Simulation summary

Task: estimate the PBEsol result for α-PbO2-type GeO$_2$.
Answer: electron effective mass m* 0.22 m_e

Q: What does r²SCAN give for a neutral Zn vacancy (site 1 of 4) in Mg3RhZn8 (Cm) (36-atom cell)?
A: The density of states N(E) averaged over approximately E$_F$ ± 0.4 eV is 0.255 states/eV per atom.

Task: estimate the PBEsol result for Al$_4$Co$_2$NbRu$_3$ (P4mm, no. 99).
Answer: C33 351.6 GPa, C44 103.2 GPa, ν$_H$ 0.286, longitudinal sound velocity v$_l$ (polycrystalline) 6.609 km/s, transverse acoustic velocity v$_T$ in polycrystalline form 3.617 km/s and Debye temperature from elastic wave velocities 509.9 K

Q: What does LDA give for the (100) surface of Ge$_2$LaRu$_2$ (I4/mmm, no. 139) (film 6.4 angstroms in thickness)?
A: The E$_{vac}$ − E$_F$ is 4.3 eV.

Task: estimate the r2SCAN+SOC result for neutral v$_{\mathrm{Si}}$ (site 7 of 8) in GeSi$_4$Sn (P3m1, no. 156) (36 atoms per supercell).
Answer: density of states N(E) averaged over approximately E$_F$ ± 0.4 eV 0.134 states/eV per atom

Q: What does r2SCAN+rVV10 give for the (100) surface of CoNiPt$_2$ (I4/mmm, no. 139) (film 5.7 angstroms in thickness)?
A: The E$_{vac}$ − E$_F$ is 5.2 eV.

Task: estimate the PBEsol result for neutral v$_{\mathrm{Al}}$ (site 3 of 5) in Al$_7$CuNiPt$_3$ (Amm2, no. 38) (24 atoms per supercell).
Answer: density of states N(E) averaged over approximately E$_F$ ± 0.4 eV 0.514 states/eV per atom

Task: estimate the r2SCAN+rVV10 result for the (10-10) surface of Co$_2$Sc (P6$_3$/mmc, no. 194) (film 8.2 angstroms in thickness).
Answer: E$_{vac}$ − E$_F$ 3.5 eV

Task: estimate the HSE06 result for ordered Si$_{0.75}$Ge$_{0.25}$O$_2$ (P-4, no. 81).
Answer: calculated E$_{gap}$ 7.2 eV

Q: What does PBEsol give for the (10-10) surface of wurtzite CdTe (P63mc) (15.8 Å film)?
A: The ionization energy is 5.3 eV.
Experimentally, CdTe (phase not stated) has an ionisation energy of 5.78 eV (p-type, quoted as hole affinity).

Task: estimate the MACE-MPA-0 (machine-learned potential) result for BaBi$_2$O$_6$ (Fddd, no. 70).
Answer: lowest ω$_{opt}$(Γ) (< 0 if imaginary) 42.37 cm⁻¹

Task: estimate the r2SCAN+rVV10 result for the (11-20) surface of CaNiO3 (R-3c) (10.6 Å film) (remark: doubtful: the gap is so narrow that the bands may be crossed or inverted).
Answer: calculated E$_{gap}$ 0.0 eV

Task: estimate the BEEF-vdW result for neutral v$_{\mathrm{Se}}$ (site 3 of 4) in ordered Hf$_{0.75}$Ti$_{0.25}$Se$_2$ (P-3m1, no. 164) (36-atom supercell, elemental reference states) (remark: doubtful: it includes the strain energy of another functional's geometry).
Answer: energy of formation 1.7 eV

Task: estimate the PBEsol result for neutral v$_{\mathrm{Pd}}$ (5-fold site) in AlLa$_2$Pd$_3$Zn$_4$ (P-4m2, no. 115) (30 atoms per supercell).
Answer: density of states N(E) averaged over approximately E$_F$ ± 0.4 eV 0.549 states/eV per atom

Q: What does PBEsol give for a (100) thin film of AlPt$_2$ (thickness ≈ 11 Å, Au substituted for the outermost Pt)?
A: The density of states N(E) averaged over approximately E$_F$ ± 0.2 eV is 0.434 states/eV per atom.

Task: estimate the HSE06 result for AlNTi$_2$ MAX phase.
Answer: density of states N(E) averaged over approximately E$_F$ ± 0.4 eV 0.330 states/eV per atom